Y4Mg3Pd (P4/mmm, tetragonal) | r2SCAN | L* 76 | a* value 2 | CIE 1976 b* coordinate 1 | chroma C* 2
Mg4Rh7P6 (Im-3m) | r2SCAN | L* 79 | a* value 5 | CIE 1976 b* coordinate 3 | chroma C* 5
Y2ScRhPd2Sn3 (Amm2, orthorhombic) | r2SCAN | L* 76 | a* value -3 | CIE 1976 b* coordinate 2 | chroma C* 3
ZrNiIn2 (Cmcm, orthorhombic) | r2SCAN | L* 75 | a* value 2 | CIE 1976 b* coordinate 3 | chroma C* 3
BaY5Zn6 (Cmmm, orthorhombic) | r2SCAN | L* 77 | a* value 1 | CIE 1976 b* coordinate 0.00 | chroma C* 1
CaIn15Sn4 (P4/mmm, tetragonal) | r2SCAN | L* 95 | a* value 0.00 | CIE 1976 b* coordinate 0.00 | chroma C* 0.00
CuAu3Al2 (Imma, orthorhombic) | r2SCAN | L* 86 | a* value -1 | CIE 1976 b* coordinate 2 | chroma C* 2
Ba3Mg2 (P-3m1, trigonal) | r2SCAN | L* 73 | a* value -3 | CIE 1976 b* coordinate -2 | chroma C* 3
SrCuSi2 (Pnma, orthorhombic) | r2SCAN | L* 71 | a* value 0.00 | CIE 1976 b* coordinate 1 | chroma C* 1
YZrPt2 (P21/m, monoclinic) | r2SCAN | L* 73 | a* value -2 | CIE 1976 b* coordinate -3 | chroma C* 4
ScZrRuRh (P4mm, tetragonal) | r2SCAN | L* 74 | a* value 3 | CIE 1976 b* coordinate 6 | chroma C* 6
Sc8AsP3Te4 (R-3m) | r2SCAN | L* 64 | a* value 2 | CIE 1976 b* coordinate 1 | chroma C* 2
Pt3Se2 (R32) | r2SCAN | L* 79 | a* value 1 | CIE 1976 b* coordinate 4 | chroma C* 4
YPt2GaGe (P4/nmm, tetragonal) | r2SCAN | L* 73 | a* value 4 | CIE 1976 b* coordinate 9 | chroma C* 9
V2Mo (Fmmm, orthorhombic) | r2SCAN | L* 81 | a* value 0.00 | CIE 1976 b* coordinate 3 | chroma C* 3
Sc6Sb3As2Te (C2/m, monoclinic) | r2SCAN | L* 69 | a* value 2 | CIE 1976 b* coordinate -4 | chroma C* 5